DFT results

| formula | symmetry | case | theory | remark | substitution energy E_sub [eV] |
|---|---|---|---|---|---|
| YSc4GaN6 | P2/m | C_N defect (site 2 of 4), sublattice concentration 1/12 | revPBE | doubtful: it includes the strain energy of another functional's geometry | 3.31 |
| Ta2Nb3N5 | P-6m2 | Mo substituting for Ta, 1 in 8 | PBE | - | 1.30 |
| antiperovskite Ti3AlC | - | Hf_Ti defect, sublattice concentration 1/24 | PET-OMat-S (machine-learned potential) | - | 0.33 |
| KIF4 | Fmmm | Te_I defect, sublattice concentration 1/4 | PBEsol | - | -1.17 |
| MgVAs2 | P6_3/mmc | Au_Mg defect, sublattice concentration 1/8 | SevenNet-l3i5 (machine-learned potential) | - | 0.03 |
| SrCu2Sb2 | Cmme | Cd_Sb defect (5-fold site), sublattice concentration 1/12 | SevenNet-l3i5 (machine-learned potential) | - | 0.70 |
| MnAl6 | Cmcm | Co substituting for Mn, 1 in 4 | MACE-MPA-0 (machine-learned potential) | - | -0.27 |
| In3AlN4 | Cm | O_N defect (site 3 of 4), sublattice concentration 1/16 | r²SCAN | doubtful: it includes the strain energy of another functional's geometry | -2.16 |
| L10 NiPt | P4/mmm | Au substituting for Pt, 1 in 16 | PET-OMat-S (machine-learned potential) | - | 0.48 |
| Sn3GeO8 | Pmmm | Al_Sn defect (site 1 of 3), sublattice concentration 1/6 | PBEsol | - | -1.30 |
| AlGa3O6 | R3 | Sn substituting for Al, 1 in 4 | PBE+D3 | doubtful: it includes the strain energy of another functional's geometry | 5.94 |
| Al3Ir | P63/mmc | Cu substituting for Al, 1 in 36 | r²SCAN | - | -0.30 |
| PtTe | R-3m | Au_Pt defect, sublattice concentration 1/14 | PBE+D3(BJ) | - | 0.59 |
| SrCa2Cu3O6 | P2/m | Cl_O defect (site 1 of 2), sublattice concentration 1/12 | SevenNet-l3i5 (machine-learned potential) | - | 1.62 |
| SiGe | Imm2 | S substituting for Ge (site 3 of 3), 1 in 15 | PBEsol | - | 1.08 |
| SnSSe | P3m1 | Bi_Sn defect (next to 6 S), sublattice concentration 1/8 | r2SCAN+rVV10 | - | 1.28 |